Computed values

Q: What does r²SCAN+D3(BJ) give for a neutral In vacancy (5-fold site) in CaPd2In7 (space group I4/mmm) (30-atom cell, from the pure elements)?
A: The defect formation enthalpy ΔH_f is 1.42 eV.

Q: What does OFR2 give for a neutral Ta-on-Pt antisite (site 4 of 4) in Ta2Pt9In (space group P4/mmm) (24-atom cell, from the pure elements) (remark: doubtful: it includes the strain energy of another functional's geometry)?
A: The defect formation enthalpy ΔH_f is 0.44 eV.

Task: estimate the r²SCAN+rVV10 result for neutral antisite Te on the W sublattice (TeW) (site 1 of 2) in W2TiMoTe8 (space group Pmm2) (24-atom cell, from the pure elements).
Answer: defect formation enthalpy ΔH_f 2.58 eV

Task: estimate the rev-vdW-DF2 result for a neutral missing S atom (VS) (site 1 of 4) in TiPtS4 (space group P-3m1) (36-atom cell, from the pure elements) (remark: doubtful: it includes the strain energy of another functional's geometry).
Answer: defect formation enthalpy ΔH_f 2.43 eV